Simulation summary

| Compound | Space group | Case | Functional | Result |
|---|---|---|---|---|
| monoclinic silicon carbide | C2/m | -2.4% [100] uniaxial strain | TPSS | energy relative to the unstrained cell 8.096 meV/atom; uniaxial stress, positive in tension -9.865 GPa |
| orthorhombic Hg3BeS2Se2 | Fmm2 | -1% (001) biaxial strain | DFT-r2SCAN | energy relative to the unstrained cell 0.918 meV/atom; mean in-plane stress, positive in tension -0.616 GPa |